First-principles data

According to HSE06, the neutral Al_Sb defect (site 3 of 5) in Ga5AlPSb5 [P1] (supercell size: 24 atoms) has a theoretical gap between filled and empty levels of 0.000 eV.
According to r2SCAN, the (110) face of BaSiF6 (barium fluosilicate) [Fm-3m] (12.1 Å thick) has an ionization potential of 7.87 eV.
At the r2SCAN level, the FeIr2Ni (100) surface [I-4m2] (3.6 Å thick) shows a density of states within about 0.2 eV of the Fermi level of 0.947 states/eV per atom, a spin polarisation near the Fermi level of -30.50 % and a largest spin moment on one atom of 3.258 μB.
According to r2SCAN, a neutral I-on-Te antisite in Cs2TeCl4I2 [I4/mmm] (36-atom cell) has a net spin moment of the cell of 1 μB and a largest spin moment on one atom of 0.305 μB.
At the rev-vdW-DF2 level, Ta2RuCo3Ni2 [Cmmm] (remark: doubtful: it includes the strain energy of another functional's geometry) shows an energy of formation of -0.29 eV per atom.
According to PBEsol, RhCo4Pt3 [C2/m] has a lowest optical phonon at the zone centre (negative if imaginary) of 66.57 cm⁻¹.
According to PET-OMat-S (machine-learned potential), FePd3Cu [C2/m] has an energy of formation of -0.10 eV per atom.
According to HSE06, the Ir4Ni5 (110) surface [I4/mmm] (5.5 Å thick) has a work function of 5.14 eV.